crystal	symmetry	case	functional	remark	N(E) within ~0.2 eV of EF [states/eV per atom]
Ge₃Si₂Sn	P3m1, #156	-	DFT-PBEsol	doubtful	0.058
bcc indium (1 1 0) surface	-	8.1 Å film	PBE+D3	-	0.542
TaNbN2	Imm2	-	DFT-PBE	-	0.075
B2 RuAl	Pm-3m	(110) surface, 4.2 Å film	DFT-PBEsol	-	1.528
ScCd3	P63/mmc	(0001) surface, 4.9 Å film	DFT-PBE	doubtful	1.146
Al₂CuTi (1 0 0) surface	Pmn2₁, #31	6.2 Å film	DFT-PBE	-	0.667
fcc titanium (0 0 1) surface	-	6.2 Å film	WC	-	2.346
TiTaS2	Imm2	(100) surface, 6.6 Å film	DFT-PBEsol	-	1.032